DFT results

rhombohedral BaRh2In(10-10) surface [R-3m], d_slab = 4.0 Å / PET-OMAD-S (machine-learned potential) / surface energy per unit area: 1.0 J/m^2
As2Se3 [C2/m], Te substituting for As (6-fold site), 1 in 12 / rVV10 (remark: doubtful) / energy of substitution: 0.8 eV
orthorhombic Y2CoNi3As4 [C222], tin-on-arsenic substitution (Sn_As) (site 3 of 3), 1 in every 12 substituted / HSE06 / near-Fermi-level density of states (DOS, window half-width ≈ 0.4 eV): 0.270 states/eV per atom / spin polarization P close to the Fermi level: 1.51 % / net spin magnetic moment per cell: 4.201 μB / maximum local spin moment: 1.801 μB
tetragonal Mg2ZnN2(110) surface [I4/mmm], d_slab = 11.1 Å / rev-vdW-DF2 / CBM depth below vacuum: 3.7 eV
monoclinic SbAs5S3Se6 [Cm] / r2SCAN+D3(BJ) / ΔE_f: -0.1 eV/atom
hexagonal Ti6BP2(10-10) surface [P-62m], d_slab = 22.6 Å / PBEsol / near-Fermi-level density of states (DOS, window half-width ≈ 0.2 eV): 0.686 states/eV per atom
tetragonal Sc2Rh4Zn2B [I4/mmm] / PBEsol / near-Fermi-level density of states (DOS, window half-width ≈ 0.4 eV): 0.358 states/eV per atom
tetragonal Zr4RuRh(101) surface [P4/mmm], d_slab = 12.5 Å / HSE06 / near-Fermi-level density of states (DOS, window half-width ≈ 0.2 eV): 0.656 states/eV per atom
tetragonal GdFeSi [P4/nmm] / MACE-MPA-0 (machine-learned potential) / V/N: 18 Å³ per atom
rhombohedral ordered Hg0.25Zn0.75S0.625Se0.375 [R3m], chlorine-on-selenium substitution (Cl_Se) (site 1 of 3), 1 in every 9 substituted / r2SCAN / energy of substitution: 1.0 eV
NiIn3 [P42/mnm] / SevenNet-0 (machine-learned potential) / ΔE_f: -0.1 eV/atom
rhombohedral Sr2AuAl(11-20) surface [R3m], d_slab = 9.0 Å / r2SCAN / mean nearest-neighbour (NN) spacing: 2.871 Å / slab thickness between the outermost nuclei: 6.944 Å / shortest interatomic contact: 2.529 Å
ordered BiSbS1.5Te1.5, neutral vacancy on the tellurium sublattice (V_Te) (6-fold site) in a sheet, simulation box of 20 atoms / PBEsol+D3(BJ) / E_vac − E_VBM: 4.7 eV
hexagonal V3S4 [P6_3/m], phosphorus-on-sulfur substitution (P_S) (4-fold site), 1 in every 16 substituted / r2SCAN / lattice parameter a: 9.073 Å / c lattice constant: 3.247 Å / doped-site bond distance d_avg, averaged over the 4 nearest neighbours: 2.363 Å / ΔV/V (per-atom volumes): 0.105 %
monoclinic Fr2AlSb2 [C2/c] / r2SCAN / lattice parameter a: 10.88 Å / unit-cell parameter b: 15.86 Å / c lattice constant: 7.129 Å
rhombohedral Ba4Ag2Ga [R-3m], platinum-on-silver substitution (Pt_Ag), 1 in every 8 substituted / HSE06 / energy of substitution: -1.1 eV
orthorhombic La3PdGe3 [Imm2] / PBEsol / ΔE_f: -0.9 eV/atom
monoclinic Ge5Si2 [Cm], boron-on-silicon substitution (B_Si) (site 3 of 4), 1 in every 12 substituted / HSE06 / theoretical largest energy gap near the Fermi level: 0.862 eV / theoretical occupied-unoccupied gap: 0.000 eV
monoclinic Cu3V2O8 [P2_1/c], silicon-on-vanadium substitution (Si_V), 1 in every 4 substituted / HSE06 (remark: not the ground state) / energy of substitution: 1.6 eV
trigonal SrPt2CuSi2(10-10) surface [P-3m1], d_slab = 10.8 Å / HSEsol / WF: 4.6 eV
TiAl [P3m1], Nb substituting for Ti (site 1 of 5), 1 in 20 / r2SCAN+SOC / near-Fermi-level density of states (DOS, window half-width ≈ 0.4 eV): 0.817 states/eV per atom
tetragonal Au12CuIn3 [P4/mmm], lead-on-indium substitution (Pb_In) (site 1 of 2), 1 in every 6 substituted / PBEsol / near-Fermi-level density of states (DOS, window half-width ≈ 0.4 eV): 0.331 states/eV per atom
monoclinic Ga2S2Te(010) surface [Cc], d_slab = 13.9 Å / HSE06 / CBM depth below vacuum: 4.3 eV
tetragonal MgScNi(110) surface [P4/mmm], d_slab = 9.0 Å / r2SCAN / WF: 3.6 eV
trigonal Ti3Nb2W2N7 [P3m1] / MACE-MPA-0 (machine-learned potential) / bulk modulus: 355 GPa
hexagonal Ta3V2CN4 [P-6m2] / r2SCAN / near-Fermi-level density of states (DOS, window half-width ≈ 0.4 eV): 0.392 states/eV per atom
tetragonal ordered CoIn0.2Al0.8(110) surface [P4/mmm], d_slab = 4.0 Å / PBEsol+SOC / near-Fermi-level density of states (DOS, window half-width ≈ 0.2 eV): 1.329 states/eV per atom / maximum local spin moment: 1.317 μB / maximum magnitude of the site-projected orbital moment: 0.089 μB
ScPdGa, (001)-oriented film, around 8 angstroms thick, outermost gallium swapped out for aluminum / optPBE-vdW / WF: 4.4 eV
cubic SrSiO3 [Pm-3m], erbium-on-strontium substitution (Er_Sr), 12.5% Er substitution / r2SCAN (remark: doubtful) / net spin magnetic moment per cell: 2.518 μB / maximum local spin moment: 2.509 μB
hexagonal LaNiP [P6_3/mmc], oxygen-on-phosphorus substitution (O_P), 1 in every 12 substituted / r2SCAN+rVV10 / near-Fermi-level density of states (DOS, window half-width ≈ 0.4 eV): 0.472 states/eV per atom
monoclinic ordered Mg0.5Cd0.5Se [Cm] / N12 / V/N: 27 Å³ per atom
monoclinic ZnWO4, vanadium-on-zinc substitution, 1 in every 4 substituted / PBEsol / net spin magnetic moment per cell: 3 μB / maximum local spin moment: 2.067 μB